Task: estimate the r2SCAN on r2SCAN+rVV10 geometries result for an m-ZrO₂ (111) slab in vacuum (P21/c, 3 cation layers) (with 4 H2O taken up on each face per 49 Å² cell) (remark: not checked against measurements).
Answer: excess energy over the bulk monoclinic (P21/c) polymorph and free H₂O molecules at 0 K -102.5 meV per cation

Task: estimate the r2SCAN result for a Ga atom (bonded to 4 O; to 5 O without the defect; 2.50 Å from the defect) at an O vacancy holding one H (charge -1; as H on metal; the missing O was bonded to 2 In and 2 Ga; nearest metals Ga at 2.0 Å, In at 2.2 Å, In at 2.4 Å, Ga at 2.5 Å and Ga at 3.3 Å) in amorphous In-Ga-O with In:Ga = 3:1 (remark: not checked against measurements; a learned potential made the glass; it may ionize in a larger cell; metals trap two of the electrons, and in HSE06 such forms are almost never as stable as charge +1; includes a lasting rearrangement of the glass; without the cell's charged background, about 0.2 eV higher per unit of positive charge; with the core hole its sign may differ).
Answer: Ga 1s BE shift (initial state only) vs. mean Ga BE of the defect-free film -0.05 eV and Ga 1s binding energy shift in the initial-state approximation, relative to the same atom without the defect 0.04 eV